Al1 N1, complex formed by Al-site Si and Al-site Ge, charge +1, spin 1/2, about Cs symmetry, nucleus: N with 3 Al at 1.87 to 1.91 Å and 1 Ge at 1.96 Å, 1.96 Å from the atom with the most spin / HSE06 (remark: this charge is never the stable one) / ¹⁴N principal hyperfine coupling constant (smallest in magnitude) 54.3 MHz / intermediate-magnitude principal value of the ¹⁴N hyperfine tensor 54.6 MHz / principal ¹⁴N hyperfine coupling constant of largest magnitude 74.3 MHz / core-polarization contribution to the ¹⁴N isotropic hyperfine coupling constant -5.63 MHz
B1 N1 (No. 216), complex formed by B-site Mg and B-site C, charge +1, spin 1/2, about Cs symmetry, nucleus: N with 4 B at 1.55 to 1.57 Å, 2.33 Å from the atom with the most spin / HSE06 / ¹⁴N principal hyperfine coupling constant (smallest in magnitude) 0.71 MHz / intermediate-magnitude principal value of the ¹⁴N hyperfine tensor 0.81 MHz / principal ¹⁴N hyperfine coupling constant of largest magnitude 14.4 MHz / core-polarization contribution to the ¹⁴N isotropic hyperfine coupling constant -4.40 MHz
Ga1 N1, Ga-site W, charge +2, spin 1/2, about Cs symmetry, nucleus: N with 1 W at 1.93 Å and 3 Ga at 2.01 to 2.03 Å, 1.93 Å from the atom with the most spin / HSE06 / ¹⁴N principal hyperfine coupling constant (smallest in magnitude) 1.82 MHz / intermediate-magnitude principal value of the ¹⁴N hyperfine tensor -4.95 MHz / principal ¹⁴N hyperfine coupling constant of largest magnitude -5.34 MHz / core-polarization contribution to the ¹⁴N isotropic hyperfine coupling constant -0.81 MHz